DFT results

Calculations on the ligand transfer F* + HCOOH → HCOO* + HF, which hands HCOO to the added Al atom (originally bonded to 5 F) on α-AlF3(01-12) with a single AlF3 ad-unit (surface unit cell of 1.92 nm²) with RPBE//r2SCAN+rVV10 (remark: r2SCAN+rVV10 missed its lab check on barriers; a higher saddle may lie on the way; a lower path may exist; the barrier may be largely the molecule's release from another site; the product has a lower form) yield an overall barrier (largest rise from any state to a later one, desorption included) of 1.81 eV. Calculations on H2PO4⁻ attack on an Al(OH)2(H2O)-NHAl(OH)2(H2O) cluster representing AlN with Al–N bond rupture in aqueous medium (3 additional explicit water molecules, 1 M etchant, alternative to the lowest pathway found, incoming group binds to the metal first) with ωB97M-V/C-PCM//B3LYP-D4 (remark: this method missed its lab check; the metal has fewer neighbors than in many solids, so may react far more easily than its film; the metal may hold too few waters; ωB97M-V's barriers on metals are below measured ones; forms with a further bridge, which can be much lower, were left out) yield a Gibbs energy barrier at 25 °C (largest rise from the reactants or any minimum reached first) of 33.1 kJ/mol. Calculations on the gas-phase ion-pair formation e⁻ + BMe2(NMe3) → BMe(NMe3)⁺ + CH3⁻ + e⁻ with PBE0-D3(BJ)//ωB97X-D3(BJ) (remark: not checked against measurements) yield a thermochemical threshold energy at 0 K of 8.96 eV. With ωB97M-V//ωB97X-D3(BJ), we obtain for the gas-phase reaction Hf(CH3O)(MeCp)2(CH3) + cyclo[NHSiH2NHSiH2] → Hf(cyclo[NSiH2NHSiH2])(MeCp)2(CH3) + CH3OH (second reactant: a molecular model of a silazane ring of two Si; surface modeled: silicon nitride) (remark: not checked against measurements; a structure keeps a stray imaginary mode) a reaction enthalpy at 298 K of 32.8 kJ/mol, a Gibbs energy of reaction at 100 °C and 1 bar of 40.8 kJ/mol, a Gibbs energy of reaction at 200 °C and 1 bar of 43.1 kJ/mol, a Gibbs energy of reaction at 300 °C and 1 bar of 45.5 kJ/mol and a Gibbs energy of reaction at 400 °C and 1 bar of 48.0 kJ/mol. Calculations on the aqueous silicon nitride etch step in which water breaks the Si-N bond of the model cluster SiF3-NHSiH3 with the help of ethylene diamine (associative attack at 1 molar etchant, with 3 more water molecules included explicitly) with r2SCAN-D4/SMD//B3LYP-D4 (remark: this method missed its lab check; the change with temperature is unreliable; another path, with a much lower barrier, may be taken instead; ωB97M-V's Si-N barriers are far below those from measured etch rates) yield a log10 of the Eyring rate per bond in s⁻¹ (80 °C, 1 mol/L of etchant) of 6.6. Calculations on an O vacancy holding one H in amorphous In-Zn oxide (In:Zn = 1:3) (averaged over sites) with HISS (remark: a learned potential made the glass; not checked against measurements) yield a reaction energy per H of filling the vacancy from H2 gas (negative if favourable) (charge 0 when empty and +1 when filled, Fermi level at the conduction band minimum) of -0.50 eV and a reaction energy per H of filling the vacancy from H2 gas (negative if favourable) (charge +2 when empty and +1 when filled, Fermi level at the conduction band minimum) of -0.78 eV. Calculations on gaseous HfI(NMe2)2 (name: bis(dimethylamido)iodohafnium) with binary-encounter-Bethe (BEB) theory on Hartree-Fock orbitals with an ωB97M-V threshold (remark: not checked against measurements; Hartree-Fock's electronic state may differ from DFT's) yield a total electron-impact ionization cross section at 50 eV of 24.2 Å², a total electron-impact ionization cross section at 70 eV of 25.0 Å², a total electron-impact ionization cross section at 100 eV of 24.0 Å², a total electron-impact ionization cross section at 200 eV of 18.6 Å², a total electron-impact ionization cross section at 500 eV of 10.8 Å² and a total electron-impact ionization cross section at 1000 eV of 6.49 Å². Calculations on an isolated pair of neutral Rb and Re atoms (lowest electronic state found, relative to the separate atoms) with scalar-relativistic Hartree-Fock (remark: not checked against measurements; lacks spin-orbit coupling, which matters here) yield an interaction energy (1.1 Å apart) of 152.9 eV, an interaction energy (1.2 Å apart) of 101.0 eV, an interaction energy (1.3 Å apart) of 68.30 eV, an interaction energy (1.4 Å apart) of 47.10 eV, an interaction energy (1.5 Å apart) of 32.85 eV and an interaction energy (1.6 Å apart) of 23.21 eV. With ωB97M-V without VV10//ωB97X-D3(BJ), we obtain for gaseous Ru(EtCp)(CO) (name: carbonyl(ethylcyclopentadienyl)ruthenium) a dipole moment of 2.21 D. Calculations on nitrogen replacing oxygen complexed with gallium replacing silicon (NO–GaSi) in quartz (SiO2) in P3_221, No. 154 (charge -1, spin 1/2, about C1 symmetry, nucleus: O with 1 Si at 1.58 Å and 1 Ga at 1.81 Å, 2.98 Å from the atom with the most spin) with PBEsol on HSE06 geometries yield an isotropic ¹⁷O hyperfine coupling a of -0.19 MHz, an axial ¹⁷O hyperfine coupling b (A∥ = a + 2b) of -2.12 MHz, a quadrupole coupling eQVzz/h of ¹⁷O of -4.28 MHz and a net spin on the atom (in its Voronoi cell) of 0.011 electrons. With ωB97M-V/SMD//B3LYP-D4 with 12 explicit outer waters plus a DLPNO-CCSD(T) correction found without them, we obtain for the reaction [Sc(H2O)7]³⁺ + H2PO4⁻ ⇌ [Sc(H2PO4)(H2O)5]²⁺ + 2 H2O in aqueous solution (ligand, in any protonation state: phosphate) (remark: the same calculation in ωB97M-V/SMD missed its lab check; the method's mean absolute error on like measurements is 2.3 log units) a log10 of the binding constant at 25 °C of 4.5. Calculations on the etch step (*N)2(*NH)SiF + H2S(g) → (*N)2SiF(SH)···*NH2 (H2S adding across the Si-N back bond (to *NH)) on NH2/NH-terminated β-Si3N4(0001) (6.0 NH2/nm², 6.0 NH/nm²) (1.50 nm² supercell) with RPBE//r2SCAN+rVV10 (remark: not checked against measurements) yield an adsorption energy before reaction (negative if bound) of 0.01 eV and a reaction energy (from the separated reactants to the product) of 1.67 eV. Calculations on SiBrI2* → SiI2* + Br* on the Si/Ti-terminated C54-TiSi2(131) surface (lattice parameters a < b < c) with optB88-vdW//rev-vdW-DF2 (remark: not checked against measurements) yield a reaction energy (each species adsorbed separately) of -0.47 eV. Calculations on rutile TiO2 with 4 In for Ti and 4 Ta for Ti in 8 formula units (lowest arrangement found, stress-free, space group P-421m, the ideal rutile cell's axes a ≤ b) with PBEsol on r2SCAN+rVV10 geometries (remark: not checked against measurements) yield a mean Born effective charge of O along a of -2.66 e, a mean Born effective charge of O along b of -2.66 e and a mean Born effective charge of O along c of -2.88 e. With rev-vdW-DF2, we obtain for substitutional Sn on one Si site 4.4 Å below the Si-terminated (112) surface of tetragonal WSi2 (remark: this method missed its lab check on pure metals) a substitution energy (Sn taken from solid α-Sn, Si returned to solid Si) of 2.00 eV. With DFT-r2SCAN, we obtain for nickel replacing aluminum (NiAl) in w-AlN (most favourable atomic arrangement for each defect charge) (remark: not checked against measurements) a lowest principal value of the elastic dipole (positive if it expands the crystal) (charge -2, Fermi level at the valence band top) of -4.6 eV, a middle principal value of the elastic dipole (positive if it expands the crystal) (charge -2, Fermi level at the valence band top) of 13.6 eV and a highest principal value of the elastic dipole (positive if it expands the crystal) (charge -2, Fermi level at the valence band top) of 15.1 eV.